First-principles data

formula	symmetry	system	functional	remark	result
(100) monoclinic Nb₂W₂Mo₃ surface	C2/m	5.0 Å film	GGA-PBEsol	-	density of states N(E) averaged over approximately EF ± 0.2 eV 1.244 states/eV per atom
YAu4	C2/m	(110) surface, 10.6 Å film	DFT-LDA	-	electron work function 4.94 eV
monoclinic Pd₃NiSi₄	Pm	Ge_Si (site 2 of 4), 1 in 16	DFT-LDA	-	density of states N(E) averaged over approximately EF ± 0.4 eV 0.295 states/eV per atom
monoclinic ordered Cd₀.₂₅Zn₀.₇₅S₀.₂₅Te₀.₇₅	Pm	neutral V_Cd (next to 1 S and 3 Te), 32-atom cell	r²SCAN	-	mean outward relaxation of the nearest neighbours around the defect -0.186 Å; greatest distance moved by any host atom 0.278 Å
orthorhombic Hf₂ZnN	Cmcm	-	r²SCAN	-	a 3.220 Å; lattice parameter b 5.581 Å; lattice constant c 13.83 Å; mass density 11.66 g cm⁻³; mean nearest-neighbour distance 2.399 Å; average bond length from Hf to its 3 closest atoms 2.233 Å
cubic perovskite SrSiO₃	-	Cu_Si, 1 in 8	PBEsol+SOC	doubtful: the moment doesn't fit the electron count, so bands are partly filled on this k-mesh	total spin magnetic moment of the cell 2.132 μ_B; max. atomic spin moment ms 0.908 μ_B; maximum on-site orbital magnetic moment (absolute value) 0.104 μ_B
PtSbSe	Pmn21	(010) surface, 10.3 Å film	BEEF-vdW	-	electron work function 4.53 eV
Mg2ZrSc5Ru4	I4/mmm	-	r²SCAN	-	density of states N(E) averaged over approximately EF ± 0.4 eV 0.466 states/eV per atom; mixing energy relative to MgSc₃Ru₂ and MgZr₃Ru₂ in the P4/mmm structure -36.54 meV/atom
trigonal Ca₃In₄Ge₂	P31m	Al_In (12-fold site), 1 in 12	r2SCAN+rVV10	-	energy of substitution 0.24 eV
(11-20) rhombohedral Au₂AgZn surface	R-3m	13.1 Å film	SG4	-	density of states N(E) averaged over approximately EF ± 0.2 eV 0.287 states/eV per atom
(110) tetragonal Zr₅Zn surface	P4/mmm	8.9 Å film	HSEsol	-	theoretical energy gap 0.00 eV
(11-20) trigonal Sr₂Ag₂PBi surface	P3m1	4.6 Å film	HISS	-	theoretical Eg (direct) 1.271 eV